First-principles data

With DFT-PBEsol, we obtain for the band of the antisymmetric Hf-Cl stretch of Cl bonded to Hf (one mode per cell) at the reacting site after the step Y-O-H* + HfCl4 → Y-O-HfCl3* + HCl (earlier: YCp3 binds at O-H and loses Cp as CpH, then H2O replaces the grafted group's Cp with OH, releasing CpH (twice)) on OH-terminated α-cristobalite SiO₂(101) with 4.9 single Si-OH groups per nm² (lateral cell size 1.6 nm²) (remark: such values missed their lab check in r2SCAN+rVV10; another conformer than in r2SCAN+rVV10; one OH had gained or lost an atom beforehand, which the equation doesn't show; the product may have lower forms; less sure, as it couples to atoms that were held) a harmonic frequency of 354 cm⁻¹.

With PBEsol at r2SCAN's lattice, we obtain for a Mg–H defect pair (Mg_Al–Hᵢ) in θ-alumina (charge 0, C1 symmetry, local vibrational mode: the 2nd highest of 2, a bend or wag of H across its bond to O) a harmonic vibrational frequency of 1271 cm⁻¹.

Calculations on the band of the umbrella of CH3 bonded to Ir (one mode per cell) at the reacting site before the step Me* + H* → CH4 (earlier: CH4 dissociates at a bond to H) on bare Ir(111) (1.0 nm² cell) with r2SCAN+rVV10 (remark: such values missed their lab check in r2SCAN+rVV10) yield a harmonic frequency of 1202 cm⁻¹ and a harmonic vibrational frequency upon H-to-D isotopic substitution of 914 cm⁻¹.

With DFT-r2SCAN, we obtain for an Al–Si defect pair (Al_Hf–Si_Hf) in HZO (Pc, no. 7) (polar orthorhombic phase, Hf and Zr in alternate (001) planes, charge -1, C1 symmetry, local vibrational mode: the 2nd highest of 3, mainly a stretch of O-Si) (remark: its lab check passed, but had no case like this) a harmonic vibrational frequency of 888 cm⁻¹, a harmonic vibrational frequency with silicon-30 substituted for the defect's silicon-28 atom of 883 cm⁻¹ and a harmonic vibrational frequency with ¹⁸O substituted for ¹⁶O at an O site 1.65 Å from the defect Si atom of 860 cm⁻¹.

Calculations on the band of the bend of CH bonded to two C and two Mo (mixed with the C-C stretch of CH bonded to two C and Mo; skeletal bend at CH bonded to two C and two Mo; the 2nd highest in wavenumber of 3 such; one mode per cell) at the reacting site after the step aniline → NHPh* + H* (aniline dissociates at a bond to H) on bare (110)-oriented Mo (lateral cell size 1.1 nm²) with DFT-PBEsol (remark: such values missed their lab check in r2SCAN+rVV10; the product may have lower forms) yield a harmonic frequency of 874 cm⁻¹.

With r2SCAN+rVV10, we obtain for the band of the symmetric N-C stretch of CH3 bonded to N (one mode per cell) at the reacting site after the step SiMe3(NMe2) → SiMe3* + NMe2* on uncovered InAs(110) (lateral cell size 1.6 nm²) (remark: the product may have lower forms) a harmonic frequency of 960 cm⁻¹ and a harmonic vibrational frequency upon H-to-D isotopic substitution of 832 cm⁻¹.

Calculations on the band of the bend of OH bonded to Ga and In (the 3rd highest in wavenumber of 3 such; one mode per cell) at the reacting site after the step O-H* + MoO2Cl2 → O-MoO2Cl* + HCl on amorphous InGaZnO₄ surface with 6.9 OH groups per nm² (lateral cell size 1.2 nm²) with r2SCAN+rVV10 (remark: such values missed their lab check in r2SCAN+rVV10; one small patch, and a learned potential made the glass; the product may have lower forms) yield a harmonic frequency of 652 cm⁻¹ and a harmonic vibrational frequency upon H-to-D isotopic substitution of 464 cm⁻¹.

With DFT-r2SCAN, we obtain for a C–H defect pair (C_N–Hᵢ) in cubic boron nitride (charge 0, Cs symmetry, local vibrational mode: the highest of 2, mainly a stretch of C-H) a harmonic vibrational frequency of 3232 cm⁻¹, a harmonic frequency with the defect's H replaced by D of 2377 cm⁻¹ and an ω_harm (¹²C → ¹³C at the defect's C) of 3223 cm⁻¹.